First-principles data

[optB88-vdW] Ta2HfNbCo6Ga2 in P3m1: E_form = -0.32 eV per atom
[LDA+SOC] ordered SnCd0.5Zn0.5O2 in P4/mmm: average DOS within approximately ±0.2 eV of the Fermi level = 0.186 states/eV per atom
[DFT-LDA] HfTiTaN3 in P3m1: V/N = 10.2 Å3/atom
[LDA (VWN)] PtNi2 in I4/mmm, on the lattice of PtCu2: average DOS within approximately ±0.2 eV of the Fermi level = 1.819 states/eV per atom, Fermi-surface average of v_F = 2.452 10⁵ m/s, electron spin polarization in an energy window around E_F = -62.21 %, highest spin moment of any atom = 0.698 μ_B
[GGA-PBE] ordered Ba0.5Sr0.5TiO3 in Imm2, +1.2% biaxial strain in the (010) plane: harmonic mean of the directional hole effective masses = 1.336 m_e, strain energy per atom = 1.400 meV per atom, mean in-plane normal stress in the tension-positive convention = 1.611 GPa
[GGA-PBEsol] ordered Cd0.75Zn0.25Se in P3m1: harmonic mean of the directional hole effective masses = 0.174 m_e
[PET-OMAD-S (machine-learned potential)] ordered Ba0.5Sr0.5ZrO3 in P4/mmm, +3.6% biaxial strain in the (001) plane: strain energy per atom = 36.56 meV per atom, mean in-plane normal stress in the tension-positive convention = 10.52 GPa
[GGA-PBE] Ta6O13 in C2/m, +2.4% biaxial strain in the (001) plane: V/N = 14.3 Å3/atom
[GGA-PBEsol] Li4ZnGeO4 in C2/m: mass per unit volume = 3.760 g/cm^3, mean nearest-neighbour (NN) spacing = 1.865 Å, unit cell dimension a = 12.19 Å, cell parameter along the b axis = 2.902 Å, unit-cell parameter c = 5.910 Å, β (conventional cell) = 103.9 deg
[PET-MAD-S 1.6 (machine-learned potential)] epsilon-MoO3 (remark: doubtful: it includes the strain energy of another functional's geometry): E − E(Pnma) = -1.16 meV per atom
[GFN1-xTB (tight binding)] ordered Ge0.875Sn0.125 in P3m1: V/N = 25.3 Å3/atom
[MEAM (force field)] hexagonal Laves phase NbFe2, +0.75% shear strain between [0001] and [1-100]: strain energy per atom = 0.141 meV per atom, shear stress component = 0.448 GPa